Computed values

When Pt<sub>2</sub>NiCu<sub>3</sub> (100) (space group C2/m) (3.9 Å film) is calculated with r2SCAN, the specific surface energy is 2.16 J/m2. When Cu<sub>2</sub>STe (110) (space group I-42d) (7.7 Å film) is calculated with LDA, the specific surface energy is 0.60 J/m2. When VHfTaO<sub>6</sub> (100) (space group P4<sub>2</sub>nm) (7.1 Å film) is calculated with PBEsol, the specific surface energy is 1.24 J/m2. We ran r2SCAN on Sr<sub>2</sub>Ru<sub>3</sub>O<sub>8</sub> (110) (space group C2/m) (16.2 Å film) and found that its specific surface energy is 0.96 J/m2.